hybrid DFT (HSE06) run on MgZn6Ga2 (space group Immm) (remark: doubtful: it includes the strain energy of another functional's geometry) finished: ΔHf = 0.04 eV atom⁻¹
PET-OMat-S (machine-learned potential) run on Fe3Ru5Co2Ni4 (space group Amm2) (remark: doubtful: the cell and its end members may not have kept one structure) finished: Fe4CoNi2–Ru4CoNi2 mixing energy (Fmm2 endmembers as reference) = 32.32 meV atom⁻¹
DFT-PBEsol run on (100) YMnVSi2 surface (space group I-4m2), d_slab = 5.7 Å (remark: doubtful: the cells may be in different spin or electronic states, so their differences needn't come from the stated change) finished: electronic DOS in a window of about ±0.2 eV centered on the Fermi energy = 0.732 states/eV per atom, DOS spin polarization near EF = -6.54 %, largest atomic spin magnetic moment = 2.392 μ_B
DFT-PBEsol run on NiZnAs (space group F-43m), Al incorporated on the Zn sublattice (Al(Zn)), 1 in every 8 substituted finished: substitutional energy = -0.81 eV
DFT (LDA) run on Sr2PdGa10 (space group I4/mmm), Ba incorporated on the Sr sublattice (Ba(Sr)), 1 in every 4 substituted (remark: doubtful: it includes the strain energy of another functional's geometry) finished: substitutional energy = -0.11 eV
DFT-PBEsol run on FeRh4Si2 (space group R-3m), (0001) surface, 6.6 Å film finished: surface energy γ = 1.96 J/m^2
DFT (r2SCAN) run on MgAgCl3 (space group P-31m) finished: cell length a = 6.606 Å, c = 6.086 Å
DFT-PBEsol run on Sc6Ir5Pt (space group Cmmm) finished: cell volume per atom = 16.4 A^3/atom
DFT-PBEsol run on MgPtPdGe (space group F-43m) finished: cell volume per atom = 15.1 A^3/atom
DFT (r2SCAN) run on (10-10) rhombohedral Ni3Se2 surface (space group R32), d_slab = 6.9 Å finished: calculated Eg = 0.00 eV
HLE17 run on hexagonal beta-CuCNS, Ta incorporated on the Cu sublattice (Ta(Cu)), 1 in every 8 substituted finished: calculated electronic gap between occupied and empty levels = 0.168 eV
DFT (r2SCAN) run on CsC2N5 (space group C2/c), (001) surface, 6.0 Å film finished: CBM depth below vacuum = 1.86 eV
DFT (r2SCAN) run on Ti2TaCu6 (space group P6/mmm), Li substituting for Cu, 5.56% Li finished: cell length a = 7.328 Å, c = 2.557 Å, average of the 11 shortest interatomic distances from the doping site = 2.647 Å, atomic volume change ΔΩ/Ω0 = 0.344 %
r²SCAN+rVV10 run on PbB4O7 (space group Pmn21), In incorporated on the Pb sublattice (In(Pb)), 1 in every 4 substituted finished: net magnetic moment of the simulation cell (spin only) = 1 μ_B, largest atomic spin magnetic moment = 0.286 μ_B
hybrid DFT (HSE06) run on SnGe6STe6 (space group Cm), neutral missing Ge atom (v(Ge)) (site 6 of 6), 42-atom supercell finished: calculated largest energy gap near the Fermi level = 0.656 eV, calculated electronic gap between occupied and empty levels = 0.000 eV
vdW-DF2 run on Ti4Ta2CoNi (space group P4/mmm) (remark: doubtful: it includes the strain energy of another functional's geometry) finished: Ti2TaNi–Ti2TaCo mixing energy (P4/mmm endmembers as reference) = -1.124 meV atom⁻¹
MACE-MPA-0 (machine-learned potential) run on Na3Li3ZnNi2O6 (space group P31m) finished: G_Hill = 37.24 GPa, Hill-averaged Young's modulus = 94.48 GPa, highest Γ-point phonon frequency of the simulation cell = 510.4 cm⁻¹, NaLiZnO2–NaLiNiO2 mixing energy (P3m1 endmembers as reference) = 1.217 meV atom⁻¹, Voigt-Reuss-Hill Poisson ratio ν_VRH = 0.269, longitudinal sound velocity vl (polycrystalline) = 5.682 km s⁻¹
MACE-MPA-0 (machine-learned potential) run on YAuO (space group P4/nmm) finished: C44 = 30.25 GPa, Voigt-Reuss-Hill Poisson ratio ν_VRH = 0.320, longitudinal sound velocity vl (polycrystalline) = 4.019 km s⁻¹, transverse elastic wave velocity in the polycrystal = 2.069 km s⁻¹, Debye temperature ΘD from the average sound velocity = 262.5 K
DFT (LDA) run on Hf4ZrS4Se6 (space group Cm), sheet, 2 layers finished: calculated smallest valence-to-conduction band gap at the same k-point = 0.591 eV
DFT (r2SCAN) run on Fe5Al8 (space group I-43m) finished: electronic DOS in a window of about ±0.4 eV centered on the Fermi energy = 0.354 states/eV per atom, DOS spin polarization near EF = -32.93 %, largest atomic spin magnetic moment = 2.190 μ_B
PET-OMat-S (machine-learned potential) run on Tl2PdHgCl6 (space group C2/m), In incorporated on the Tl sublattice (In(Tl)), 1 in every 6 substituted finished: substitutional energy = 0.45 eV
DFT-PBEsol run on Ba2Pd3AuSn4 (space group P-4m2), neutral missing Sn atom (v(Sn)) (site 1 of 3), 30-atom supercell finished: electronic DOS in a window of about ±0.4 eV centered on the Fermi energy = 0.571 states/eV per atom
AM05 run on Zr2Ge, (101) film, approximately 10 Å thick, with Si on the outermost Ge sites finished: electronic DOS in a window of about ±0.2 eV centered on the Fermi energy = 0.795 states/eV per atom
GW (G₀W₀@r²SCAN) run on Cd6SSe4Te (space group C2), (100) surface, 6.5 Å film finished: calculated smallest valence-to-conduction band gap at the same k-point = 3.211 eV